bare Cu(111) slab, intact adsorbed Ti(NMe2)4, 0.67 nm⁻² coverage by r2SCAN on r2SCAN+rVV10 geometries → work function with the adsorbate 3.42 eV
bare W(110) slab, adsorbed product of the step N2H4 → NHNH2* + H* (N2H4 dissociates at a bond to H), 0.88 nm⁻² coverage by r2SCAN on r2SCAN+rVV10 geometries (remark: the product may have lower forms) → work function with the adsorbate 4.01 eV
bare Al(111) slab, adsorbed product of the step O2 → O* + O* (O2 dissociates at its O-O bond), 0.91 nm⁻² coverage by r2SCAN on r2SCAN+rVV10 geometries (remark: the product may have lower forms) → work function with the adsorbate 4.02 eV
TiN(111) slab capped by a complete layer of NH in place of the next N plane, intact adsorbed AlMe2Cl, 1.08 nm⁻² coverage by r2SCAN on r2SCAN+rVV10 geometries (remark: an idealized termination; a bond of the surface opens) → work function with the adsorbate 4.42 eV
bare Co(0001) slab, intact adsorbed BuOH, 1.19 nm⁻² coverage by r2SCAN on r2SCAN+rVV10 geometries → work function with the adsorbate 3.79 eV
bare Pt(111) slab, adsorbed product of the step BCl3 → BCl2* + Cl*, 0.94 nm⁻² coverage by r2SCAN on r2SCAN+rVV10 geometries (remark: the program warned about the relaxation's electronic state; the product may have lower forms) → work function with the adsorbate 5.65 eV
bare Ta(110), adsorbed product of the step SiHMe3 → SiMe3* + H*, coverage 0.81 per nm² by r2SCAN on r2SCAN+rVV10 geometries (remark: the product may have lower forms) → work function with the adsorbate 4.09 eV
bare Ir(111) slab, intact adsorbed H2Se, 0.98 nm⁻² coverage by r2SCAN on r2SCAN+rVV10 geometries (remark: at best metastable, as a reacted form is lower) → work function with the adsorbate 4.74 eV
bare Mo(110) slab, intact adsorbed Al(NMe2)3, 0.89 nm⁻² coverage by r2SCAN on r2SCAN+rVV10 geometries → work function with the adsorbate 3.10 eV
bare θ-TaN(0001), ending in Ta, reacted EtSH (split into C2H5 (on Ta), S (on Ta) and H (on Ta)), 1.12 nm⁻² coverage by r2SCAN on r2SCAN+rVV10 geometries (remark: the surface is metastable, as it has a lower form; other products may be lower) → work function with the adsorbate 4.30 eV